Calculated properties

With r2SCAN-D4/SMD//B3LYP-D4 with no outer waters, we obtain for the aqueous conversion of [Ta(C4H2O4)(OH)3(H2O)] (octahedral, singlet, ligand bound by 2 carboxyl O) to [Ta(C4H3O4)(OH)4(H2O)] (octahedral, singlet, ligand bound by 1 carboxyl O, protonated at carboxyl O) (balanced by liquid water; ligand, in any protonation state: maleate) (remark: not checked against measurements) a standard Gibbs energy change at 25 °C of -5.3 kJ mol⁻¹.

Calculations on antipolar Pbca-Hf<sub>0.5</sub>Zr<sub>0.5</sub>O<sub>2</sub> with 6.25% of the host cations replaced by titanium (clamped to the polar phase's (001) plane at 0% biaxial strain, in its own lowest orientation, one quasi-random Hf15Zr15Ti2O64 cell) with r2SCAN+rVV10 yield an effective coordination number around O of 3.4 and an average bond length l<sub>av</sub> of O of 2.129 angstrom.

With PBEsol ΔSCF on r2SCAN geometries, we obtain for the C–Mg complex (C<sub>N</sub>–Mg<sub>Si</sub>) in β-Si<sub>3</sub>N<sub>4</sub> (charge -1, on the N site with 3 Si at 1.73 Å, atom: C with 1 N at 1.67 Å, 2 Si at 1.82 to 1.83 Å and 1 Mg at 2.10 Å, part of the defect) (remark: such values missed their lab check) a C 1s core-level shift with respect to C_Si in the 0 charge state of -6.43 eV.

Calculations on germanium ad-atom on a single freestanding sheet of 2H-phase WSe<sub>2</sub> with HSE06 (remark: such sites, shapes and spins missed their lab check) yield a total magnetic moment (spin only) in charge state +2 of 0.0 Bohr magnetons, a nearest-neighbor Ge–Se distance in charge state +2 of 2.53 angstrom, a height of the Ge atom above the outermost atomic plane (q = +2) of 1.51 angstrom, a Bader charge of the Ge atom in charge state +2 of 0.86 e, a total magnetic moment (spin only) in charge state +1 of 1 Bohr magnetons and a nearest-neighbor Ge–Se distance in charge state +1 of 2.58 angstrom.